First-principles data

hexagonal CaAgSb [P63mc]; r2SCAN+rVV10 and r2SCAN (remark: signs depend on the cell's orientation); d15 coefficient -3.3 pC/N; d31 coefficient -3.2 pC/N; d33 coefficient 11.4 pC/N